Calculations on Ti3SiN4 (Pm-3m) with r²SCAN (remark: has imaginary modes) yield a frequency of the most unstable phonon mode of -435 cm⁻¹ and a high-frequency edge of the phonon DOS of 627 cm⁻¹.
Calculations on MnCu2TeO6 (R3) with r²SCAN+U (remark: has imaginary modes) yield a frequency of the most unstable phonon mode of -194 cm⁻¹.
With r²SCAN+rVV10, we obtain for Cr2Ta2O11 (R-3m) (remark: has imaginary modes) a frequency of the most unstable phonon mode of -55 cm⁻¹, a high-frequency edge of the phonon DOS of 1102 cm⁻¹ and a highest LO phonon frequency at Γ of 1102 cm⁻¹.
With r²SCAN+U, we obtain for PaCo2Ba2O6 (R-3m) (remark: has imaginary modes) a frequency of the most unstable phonon mode of -153 cm⁻¹ and a high-frequency edge of the phonon DOS of 753 cm⁻¹.
Calculations on WO3 (P-421m) with r²SCAN (remark: has imaginary modes) yield a frequency of the most unstable phonon mode of -32 cm⁻¹, a high-frequency edge of the phonon DOS of 1072 cm⁻¹ and a highest LO phonon frequency at Γ of 1031 cm⁻¹.
Calculations on BaFe3C4O12 (R3) with r²SCAN+U (remark: has imaginary modes) yield a frequency of the most unstable phonon mode of -185 cm⁻¹, a high-frequency edge of the phonon DOS of 1593 cm⁻¹ and a highest LO phonon frequency at Γ of 1593 cm⁻¹.
With r²SCAN, we obtain for MoGd2O6 (I-42m) (remark: has imaginary modes) a frequency of the most unstable phonon mode of -85 cm⁻¹, a high-frequency edge of the phonon DOS of 979 cm⁻¹ and a highest LO phonon frequency at Γ of 974 cm⁻¹.
Calculations on RuScLaO6 (P312) with r²SCAN (remark: has imaginary modes) yield a frequency of the most unstable phonon mode of -16 cm⁻¹.
Calculations on Pb2O3 (Pnma) with r²SCAN (remark: has imaginary modes) yield a frequency of the most unstable phonon mode of -53 cm⁻¹ and a high-frequency edge of the phonon DOS of 571 cm⁻¹.
Calculations on VSc6O12 (R-3) with r²SCAN (remark: has imaginary modes) yield a frequency of the most unstable phonon mode of -288 cm⁻¹.
With r²SCAN, we obtain for GaIn2F8 (C2/m) (remark: has imaginary modes) a frequency of the most unstable phonon mode of -162 cm⁻¹.
With r²SCAN+U, we obtain for VGdO3 (P-1) (remark: has imaginary modes) a frequency of the most unstable phonon mode of -16 cm⁻¹, a high-frequency edge of the phonon DOS of 646 cm⁻¹ and a highest LO phonon frequency at Γ of 639 cm⁻¹.